First-principles data

| formula | system | functional | remark | result |
|---|---|---|---|---|
| fluorinated bixbyite Y2O3(111), with 3.1 bridging F per nm² | C atom (in C3H9Si; bonded to 3 H and Si; C-Si 1.85 Å) of reacted SiMe3Cl (split into C3H9Si (on O) and Cl (on Y)), coverage 0.52 per nm² | PBEsol ΔSCF on r2SCAN+rVV10 geometries | not checked against measurements; other products may be lower | ΔEB(C 1s) relative to C bound to one Si and 3 H in gaseous (CH3)3SiCl -1.20 eV |
| SiO2 on (11-20)-oriented SiC (4H polytype) | C atom (bonded to 3 Si at 1.78 to 1.79 Å; 2.1 Å from the defect's centre; 3.5 Å into the 4H-SiC from the interface) at a Si vacancy (charge -3; spin moment 1 μB; 5.3 Å into the 4H-SiC from the interface) in a stack | r2SCAN ΔSCF on HSE06 geometries | atoms' shifts narrowly missed their lab check; one small model of the interface; the mean of any spin-split line | EB(C 1s, with defect) − EB(C 1s, same atom without defect) -3.10 eV |
| a-SiO2 (4.1 F/nm²) | C atom (bonded to 3 H and C; one of 8 alike) of intact adsorbed Hf(NEt2)4, surface coverage 0.69 nm⁻² | PBEsol ΔSCF on r2SCAN+rVV10 geometries | not checked against measurements; one small patch, and a learned potential made the glass; the surface is metastable, as it has a lower form | core-level C 1s binding-energy shift (relative to C bonded to 3 H and C in gaseous Hf(NEt2)4) 0.40 eV |
| bare Ir(111) slab | C atom (bonded to H, 2 C and Ir; one of 5 alike) of intact adsorbed (1,5-cyclooctadiene)(ethylcyclopentadienyl)iridium, surface coverage 0.63 nm⁻² | RPBE ΔSCF on r2SCAN+rVV10 geometries | not checked against measurements; partly dissociated, with a bond stretched by over 18% | core-level C 1s binding-energy shift (relative to C bonded to H, 2 C and Ir in gaseous Ir(EtCp)(cod), a mean over 5 such atoms, after adding the adsorbate-free surface's work function) -0.63 eV |